DFT results

Q: What does DFT-HSE06 give for CaCdNb4O12 (C2/m)?
A: The computed band gap is 4.77 eV.

Task: estimate the DFT-r2SCAN result for the (110) face of Ca3Zn2Si4 (C2/m) (t_film = 7.7 Å).
Answer: computed band gap 0.00 eV

Q: What does DFT-HSE06 give for RbHoS2 (R-3m) (remark: not the ground state)?
A: The computed band gap is 3.09 eV.

Q: What does rMS-RPBEl give for an atomically thin sheet of ordered MoSe0.5Te1.5 (C2/m) (1L)?
A: The computed band gap is 1.18 eV.

Task: estimate the HSE06+D3 result for a sheet of ZrS2I2 (C2/m) (4 layers).
Answer: computed band gap 2.28 eV

Q: What does HSE12s give for PtPd5Ag4 (P4/mmm)?
A: The computed band gap is 0.00 eV.

Task: estimate the OFR2 result for ScInLa2Se6 (Pm).
Answer: computed band gap 1.02 eV

Q: What does PBEsol+D3(BJ) give for Cu4Al3 (R3m)?
A: The computed band gap is 0.00 eV.
When Cu4Al3 (monoclinic) is measured, the band gap is 0 eV (metallic, no gap).